Calculated properties

compound, case, functional, remark, reaction energy at infinite separation of the adsorbed species [eV]
reaction RuO(cymene)* → RuO* + cymene* on Ru(0001), cymene: p-cymene, r²SCAN+rVV10//rev-vdW-DF2, this method puts whole depositions too far uphill, -0.34